Computed values

Calculations on a neutral Ga vacancy (site 2 of 4) in Ga4Al3N5P2 (Cm) (28-atom cell) with r2SCAN (remark: doubtful: the moment doesn't fit the electron count, so bands are partly filled on this k-mesh) yield a total magnetization of the cell of 2.375 μB and a largest atomic spin magnetic moment of 0.574 μB.

Calculations on Bi_Si in andalusite (Al₂SiO₅) (1 out of 4) with TASK yield a total magnetization of the cell of 0.996 μB and a largest atomic spin magnetic moment of 0.213 μB.

Calculations on Nb_Ge in post-perovskite magnesium metagermanate (Cmcm) (1 out of 6) with r2SCAN yield a total magnetization of the cell of 1 μB and a largest atomic spin magnetic moment of 0.496 μB.

With BLYP+D3(BJ), we obtain for P_Se (site 2 of 4) in trigonal ordered In₀.₆₂₅Ga₀.₃₇₅Te₀.₅Se₀.₅ (P3m1) (1 out of 12) (remark: doubtful) a total magnetization of the cell of 0.471 μB and a largest atomic spin magnetic moment of 0.148 μB.

Calculations on Ge substituting for P in Y2VPO8 (I-4m2) (1 in 4) with PBEsol yield a total magnetization of the cell of 0.994 μB and a largest atomic spin magnetic moment of 0.115 μB.

Calculations on Cd substituting for Nb in Sr2AlNbO6 (Fm-3m) (1 in 4) with r2SCAN+D3(BJ) yield a total magnetization of the cell of 3 μB and a largest atomic spin magnetic moment of 0.289 μB.

Calculations on Ga substituting for C in Na2MgC2O6 (R-3) (1 in 8) with LDA yield a total magnetization of the cell of 1 μB and a largest atomic spin magnetic moment of 0.091 μB.

Calculations on N substituting for S (next to 1 Cu, 1 Mn and 2 Zr) in CuMnZrS4 (Imma) (1 in 16) with HISS yield a total magnetization of the cell of 15 μB and a largest atomic spin magnetic moment of 4.149 μB.